Compound  Case  Theory  Remark  Initial-state O 1s core-level binding energy shift relative to the O average in the defect-free film [eV]  O 1s binding energy shift in the initial-state approximation, relative to the same atom without the defect [eV]
low-density a-InGaZnO4 (ρ = 5.53 g/cm³)  O atom (bonded to 1 Ga and 3 Zn; 3.64 Å from the defect) at an O vacancy holding one H (charge +1; as H on metal; the missing O was bonded to 1 Ga and 2 Zn; nearest metals Zn at 2.1 Å, Ga at 2.2 Å, Zn at 2.5 Å, Zn at 3.3 Å and Ga at 3.8 Å)  r2SCAN meta-GGA  not checked against measurements; a learned potential made the glass; includes a lasting rearrangement of the glass; without the cell's charged background, about 0.2 eV higher per unit of positive charge; with the core hole its sign may differ  0.48  -0.01